First-principles data

ωB97M-V//ωB97X-D3(BJ) run on loss of I⁻ from CHCl₂I on gas-phase electron attachment to leave neutral CHCl₂ (remark: not checked against measurements) finished: thermodynamic threshold (T = 0 K) = -1.13 eV
DFT (PBEsol) run on Sb substituting for Si at the coincidence interface of tetragonal WSi2(110) with Si-terminated 3C-SiC(111), one solute atom per 0.71 nm², with SiC strained -1.7% and -2.5% to fit a 4:9 surface-cell match at 0.2° rotation (remark: not checked against measurements; an idealized interface, with no sites tried inside the SiC) finished: lowest segregation energy, referenced to a substitutional site in bulk WSi₂ (negative values favour segregation) = -1.57 eV
PBE0-D3(BJ) run on gaseous Zr(NH2)(NMe2)3 finished: dipole moment μ = 0.42 D, ε_HOMO = -5.82 eV, theoretical HOMO/LUMO gap, ΔEH-L = 5.48 eV, ZPE = 702.2 kJ/mol, S°_298 = 582 J/(mol K), harmonic vibrational frequency of the most intense IR band = 2962 cm^-1
r2SCAN meta-GGA run on nickel silicide Ni₂Si (No. 62), interstitial F diffusion, at the highest-energy saddle point for 3D diffusion, F coordinated by 2 Si and 4 Ni (remark: rough, from a coarse k-mesh) finished: relaxation volume = 13.7 Å3
r²SCAN+rVV10 run on bare (110) face of molybdenum, reaction [O]* + MoO2Cl2 → Cl* + [O]MoO2Cl* at a full inhibitor layer of pivalic acid (bound by tBuCOOH → C5H9O* + O* + ½ H2; 2.6 per nm²), supercell area of 1.54 nm² (remark: not checked against measurements) finished: ΔE, separated reactants → adsorbed products = -1.38 eV, ΔEr for non-interacting reactants going to non-interacting products = 3.02 eV
LC-ωPBE-D3(BJ)/SMD//B3LYP-D4 run on aqueous-phase reaction H₂O + Si(OH)₂(NH₂)(N(SiH₃)₂) → Si(OH)₃(NH₂) + SiH₃(NHSiH₃), 1 M undissociated species in pure water, implicit solvent only (remark: checked against only a few measurements) finished: Gibbs free energy change for the reaction at 25 °C = -34.6 kJ/mol
scalar-relativistic MP2 run on an isolated pair of neutral Sn and La atoms, lowest electronic state found, classical scattering by the repulsive part of the potential, by centre-of-mass energy (remark: not checked against measurements; less sure, as one determinant describes the pair poorly) finished: diffusion cross-section Q⁽¹⁾ at E = 100 eV = 6.09 Å², diffusion cross-section Q⁽¹⁾ at E = 300 eV = 3.79 Å², diffusion cross-section Q⁽¹⁾ at E = 1000 eV = 2.12 Å², diffusion cross-section Q⁽¹⁾ at E = 3000 eV = 1.13 Å²
r²SCAN on r²SCAN+rVV10 geometries run on amorphous SiBCN with 8 at.% H (Si₂₈B₂₄N₅₄C₈H₁₀ model), reaction B-C + H2 → B-H + H-C of one molecule with one B-C bond, at one 1.42 Å bond picked for a low product, with the attacked B bonded to 1 N and 1 C, and the leaving C to 1 B and 2 Si at angles of 117° and 125° to the bond (remark: the same calculation in r2SCAN+rVV10 missed its lab check on reaction energies; the glass is a bond-switching model; other bonds change too; this glass's gap and easiest reactions may be those of defects; the attacked bond doesn't fully break) finished: energy of the product minus that of the free molecule plus the empty glass = -1.16 eV
ωB97M-V//r²SCAN+rVV10 run on α-cristobalite SiO2(101) with 4.9 F per nm², ligand transfer F* + In(CH3)3 → CH3* + InF(CH3)2, which hands CH3 to a top Si atom (originally bonded to 3 O and 1 F), 1.63 nm² cell (remark: not checked against measurements) finished: energy of adsorption before the reaction step (negative if bound) = -0.49 eV, energy change of reaction, separated reactants to products after desorption = 0.09 eV, final-state energy before desorption, relative to the separated reactants = -0.67 eV, ΔE_des of the gaseous product = 0.76 eV
LAK ΔSCF on r²SCAN geometries run on amorphous 5:1:6 indium-gallium-zinc oxide, In atom (with a share of the trapped electrons; neighbours O at 2.09, 2.17, 2.19 and 2.38 Å; nearest metal In at 2.78 Å; 2.77 Å from the defect) at interstitial H (charge -1; as a hydroxyl; nearest metals Zn at 2.4 Å, In at 2.6 Å, In at 2.8 Å, In at 2.9 Å and In at 3.1 Å) (remark: not checked against measurements; a learned potential made the glass; metals trap two of the electrons, and in HSE06 such forms are almost never as stable as charge +1; includes a lasting rearrangement of the glass; without the cell's charged background, about 0.2 eV higher per unit of positive charge) finished: XPS chemical shift ΔEb of the In 3d level relative to its mean in the defect-free film = -0.14 eV
HSE06 (relaxed in HSE06) run on H interstitial in amorphous In-Ga-Zn-O (In:Ga:Zn = 3:2:1), realization no. 5 of the 174-atom cell, electron chemical potential at the CBM, atomic reference ½H₂ (remark: a learned potential made the glass; not checked against measurements) finished: lowest defect formation energy over all sites, charge state +1 = -0.84 eV, energy of formation at the most favourable site (charge -1, only the hydride included at -1) = 0.99 eV
r²SCAN-D4/SMD//B3LYP-D4 run on the aqueous cleavage of the Si-N bond of SiF3-NHSiH3 (a cluster model of silicon nitride) by F⁻ with NH4⁺, 3 further explicit waters, etchant at 1 mol/L, its parts already together, associative path (remark: this method missed its lab check) finished: Gibbs free energy of the reactant complex relative to the separated reactants at 25 °C = 13.5 kJ/mol, Gibbs energy of activation Δ‡G for TS1 measured from the isolated reactants (formation of the Si-F bond, 25 °C) = 14.5 kJ/mol, Gibbs free energy at 25 °C of adduct intermediate Int1 referenced to the infinitely separated reactants = -34.3 kJ/mol, Gibbs free energy of the second intermediate (adduct) relative to the separated reactants at 25 °C = 0.3 kJ/mol, Gibbs free energy of TS3 (H transfer) relative to the separated reactants at 25 °C = -6.4 kJ/mol, G_rel of the 3rd intermediate (adduct, T = 25 °C, zero at isolated reactants) = -31.5 kJ/mol
r2SCAN meta-GGA run on Rh (No. 225), unsupported (111) film with a thickness of 1.1 nm, made, slab of 5 atomic layers, ordered F adlayer (8 atoms/nm²) on the top surface (remark: not checked against measurements; for the clean film: magnetic here, unlike the bulk, perhaps spuriously) finished: fluorine adsorption energy ΔE_ads per adatom (referenced to ½ F₂, negative if favorable, without zero-point correction) = -2.64 eV
optB88-vdW//r²SCAN+rVV10 run on pristine (100) surface of TiN, MoO2Cl2 adsorbed on a full inhibitor layer of bis(dimethylamino)dimethylsilane (bound by SiMe2(NMe2)2 → SiC4H12N* + C2H6N*; 1.1 per nm²), less one molecule per cell,, supercell area of 1.78 nm² (remark: not checked against measurements; its electronic state is in doubt) finished: molecular adsorption energy (negative if bound) = -4.66 eV
r2SCAN meta-GGA run on 4H-SiC (No. 186), Ruᵢ finished: Q_Bader(Ru), q = +2 = -0.04 e, Q_Bader(Ru), q = +1 = -0.16 e, Q_Bader(Ru), q = 0 = -0.91 e, Q_Bader(Ru), q = -1 = -1.07 e, Q_Bader(Ru), q = -2 = -1.32 e
HSE06 ΔSCF on r²SCAN+rVV10 geometries run on bare α-Al₂O₃ (0001) substrate, surface Al atom (bonded to 5 O; 1.5 Å below the adsorbate-free surface's top heavy atom) beside reacted SiMe2(NMe2)2 (split into C4H12NSi (on Al and O) and C2H6N (on Al)), θ = 0.73 nm⁻² (remark: its lab check passed, but had no case like this; its calibration, in a metal, may not carry over; other products may be lower) finished: aluminum 2p3/2 ionisation energy referred to the adsorbate-free surface's vacuum level after calibration against a single measured line = 78.79 eV